First-principles data

At the r2SCAN level, V$_3$Ga$_2$N$_2$ in P$\bar{6}$m2 (remark: the magnetic order is undecided) shows a largest atomic magnetic moment of 0.71 μ_B, a spontaneous magnetization of 0.00 T, an abs((N_↑ − N_↓)/(N_↑ + N_↓)) at E$_F$ of 0.00 % and an energy advantage of parallel spin alignment over the best alternative arrangement of -3 meV per magnetic atom.